First-principles data

formula  space group  functional  net magnetization [μB per atom]  measured
Sr₂B₂O₅  P4/nbm  r2SCAN  0.0  -
rutile FeF₂  -  r2SCAN+U  0.0  FeF2 (amorphous): saturation moment per atom = 1.3 μB (film, approximate; saturated at high field, below 21 K, magnetization)